At the HISS level, Si dangling bond with two Si and one O back bonds near the Si(001)/SiO2 interface (1.2 Å into the Si from interface 1, total charge +1, reaction: Si-H → H in one of that atom's back bonds) (remark: one path at one site in one model; the same calculation in HSE06 missed its lab check) shows an energy of the transition state relative to the neutral passivated site alone and a hole at the valence edge of Si of 1.95 eV and an energy of the final state relative to the neutral passivated site alone and a hole at the valence edge of Si of 1.86 eV.